optB88-vdW//r²SCAN+rVV10 predicts that aniline adsorbed on α-cristobalite SiO2(101) with 4.9 single silanols per nm² (1.63 nm² cell) (remark: not checked against measurements) has an E_ads of the molecule (negative = bound) of -0.93 eV.
scalar-relativistic ωB97M-V gives an isolated neutral O–K atom pair (different orbitals for different spins, lowest state found) (remark: unlike r2SCAN's) a number of excess majority-spin electrons at a distance of 0.15 Å of 1, a number of excess majority-spin electrons at a distance of 0.2 Å of 1, a number of excess majority-spin electrons at a distance of 0.25 Å of 1 and a number of excess majority-spin electrons at a distance of 0.3 Å of 1.